* NaYBi (space group I4/mmm), Mg substituting for Bi, 25% Mg: PBE lattice parameter a 4.456 Å, c-axis length 17.92 Å, average distance from the impurity site to the 9 nearest atoms 3.271 Å, atomic volume change ΔΩ/Ω0 0.429 %
* ordered PbTe₀.₇₅Se₀.₂₅ (space group Pm-3m, No. 221): PBEsol volume 32.2 Å³/atom
* Hf3CN2 (space group P-3m1): PET-OMAD-S (machine-learned potential) bulk elastic modulus 252 GPa
* PtGa (space group C2): PET-OMat-S (machine-learned potential) volume 17.5 Å³/atom
* 2H-BaMnO₃ (space group P6₃/mmc, No. 194): PBE (remark: doubtful: it includes the strain energy of another functional's geometry) E_f -2.29 eV per atom
* GeSi2 (space group C2/c): PET-OMat-S (machine-learned potential) E_f 0.02 eV per atom
* ordered Ta₁.₅Nb₀.₅O₅ (space group Cm, No. 8), nitrogen substitutional on oxygen (site 4 of 8), 10% N doping: PBE lattice parameter a 7.818 Å, cell parameter along the b axis 7.793 Å, c-axis length 6.847 Å, average distance from the impurity site to the 2 nearest atoms 2.033 Å, atomic volume change ΔΩ/Ω0 1.177 %
* ordered InAlSe₁.₅S₁.₅ (space group C2, No. 5): PET-MAD-S 1.6 (machine-learned potential) E_f -0.86 eV per atom